calcium rhodium arsenide CaRhAs2 [#62], neutral Ca vacancy defect (v(Ca)), at the Ca-rich extreme by r²SCAN → defect formation energy 2.94 eV
ZnMoTeO6 [#18] by r²SCAN+rVV10 → modulus of elasticity in shear 34 GPa, Young's modulus 88 GPa
rock-salt ZrC, (100) surface plane by learned potential, on a structure that it relaxed and DFT didn't → ΔE_H* (MLFF energy and relaxation, not DFT-relaxed) -0.67 eV, ΔE_Cl* (MLFF energy and relaxation, not DFT-relaxed) -0.61 eV, MLIP-predicted adsorption energy difference (H minus Cl) at the MLIP-optimized geometry without DFT reoptimization -0.06 eV
Ge2N3H [#36] by derived from HSE06, and from the study of doping limits (r²SCAN, against HSE06's band edges) → width of the Fermi-level window between the doping limits 2.16 eV